First-principles data

crystal  space group  theory  result
C₂ReSc  P6₃/mmc, hexagonal  PBE  volume 10.8 Å³/atom
Mn₂NaO₄  Pmma, orthorhombic  r²SCAN+U  formation energy -1.97 eV/atom
BiBrRu  P6₃/m, hexagonal  PBE  magnetic moment 0.12 μB/atom
Fe₂LaO₆  P-31m, trigonal  r2SCAN  density 5.35 g/cm³; energy above competing phases -33 meV/atom; cohesive energy 5.43 eV/atom
Al₃B₂O₂₀P₅  C2, monoclinic  DD-r²SCANH  calculated band gap 11.06 eV
CNNbV  R3m, rhombohedral  r2SCAN  formation energy -0.86 eV/atom
F₆FeK₂Rb  Fm-3m, cubic  r²SCAN+U  formation energy -2.86 eV/atom
Ce₂FeRu₃  R-3m, rhombohedral  r2SCAN  volume 17.5 Å³/atom